Calculated properties

At the r2SCAN level, SrRu2Zn2C (P4/mmm) (remark: metallic, and in good metals electrons carry most of the heat) shows a Pugh's ductility index (B/G) of 1.73, a speed of longitudinal sound waves of 5.51 km s⁻¹, a transverse elastic wave velocity vt of 3.15 km s⁻¹, a vm of 3.50 km s⁻¹, a θD of 414 K and a minimum lattice contribution to the thermal conductivity of 1.0 W/(m K).